DFT results

| Compound | Symmetry | System | Functional | Remark | Result |
|---|---|---|---|---|---|
| Cr2GeB | P63/mmc | (10-12) surface | r2SCAN meta-GGA | - | E_surf 1.7 J/m2 |
| triclinic Zn3MoO5 | P1 | - | r2SCAN meta-GGA | the magnetic order is undecided | magnetic moment per atom 0.0 μB per atom |
| cubic SmS | Fm-3m | (1 0 0) slab | r2SCAN meta-GGA | - | work function Φ 2.3 eV |
| monoclinic Zr2RuO6 | P2_1/c | - | r2SCAN meta-GGA | - | volumetric mass density 6.11 g/cc; formation energy ΔE_cp relative to the most competing phases 113 meV/atom; energy of cohesion 6.64 eV atom⁻¹ |
| monoclinic MgVCrCuZnSn | Cm | - | r2SCAN meta-GGA | - | magnetic moment per atom 0.0 μB per atom |
| tetragonal ZrTi2Ni3As | P4/nmm | - | r2SCAN meta-GGA | the magnetic order is undecided | magnetic moment per atom 0.1 μB per atom |
| Mn4OsIrPd4 | Amm2 | (115) surface | r2SCAN meta-GGA | - | E_surf 1.8 J/m2 |
| monoclinic Cs4InSn2Bi | C2/c | - | r2SCAN meta-GGA | - | E_f -0.4 eV atom⁻¹ |
| trigonal CoScVS4 | P3 | - | r2SCAN+rVV10 | - | E_f -1.3 eV atom⁻¹ |
| hexagonal NiAu4S3 | P6_3/mmc | - | r2SCAN+rVV10 | - | volumetric mass density 10.94 g/cc; formation energy ΔE_cp relative to the most competing phases 215 meV/atom; energy of cohesion 3.65 eV atom⁻¹; DOS at E_F 0.58 per eV per atom |
| tetragonal TaNF2 | P-42_1m | - | r2SCAN+rVV10 | - | volume per atom 12 Å³/atom |
| BaSb2Te4 | P21/c | (10-1) surface | r2SCAN meta-GGA | - | ionisation energy 4.6 eV |
| monoclinic Cr2Cu5Ga3 | P2_1/m | - | r2SCAN meta-GGA | - | E_f -0.1 eV atom⁻¹ |
| orthorhombic Ga5Ge2 | Cmc2_1 | - | r2SCAN meta-GGA | - | volume per atom 23 Å³/atom |
| La2ZrO5 | Pnma | - | r2SCAN meta-GGA | - | volumetric mass density 5.65 g/cc; formation energy ΔE_cp relative to the most competing phases 23 meV/atom; energy of cohesion 7.21 eV atom⁻¹ |
| trigonal K4(SeS)(CO3) | P3m1 | - | r2SCAN meta-GGA | - | volume per atom 23 Å³/atom |
| monoclinic Ni2BeSi | P2_1 | (0 2 1) slab, NSP calculation | r2SCAN meta-GGA | - | E_surf 2.2 J/m2 |
| orthorhombic SnGeO | Cmcm | - | r2SCAN+rVV10 | - | volumetric mass density 6.10 g/cc; formation energy ΔE_cp relative to the most competing phases 64 meV/atom; DOS at E_F 0.06 per eV per atom |
| Nb2SeS2 | P6322 | - | r2SCAN+rVV10 | - | E_f -1.2 eV atom⁻¹ |
| cubic La2O3 | - | (1 1 0) slab | r2SCAN meta-GGA | - | E_surf 0.9 J/m2 |
| orthorhombic Ge3MoO6 | C222_1 | - | r2SCAN+U | - | E_f -1.6 eV atom⁻¹ |
| SbPS4 | P-1 | - | r2SCAN+rVV10 | - | E_f -0.3 eV atom⁻¹ |
| monoclinic NaAg2Cu2Fe5Se10 | P2 | - | r2SCAN meta-GGA | - | E_f -0.4 eV atom⁻¹ |
| monoclinic Ti3CTe | C2/m | - | r2SCAN+rVV10 | - | magnetic moment per atom 0.0 μB per atom |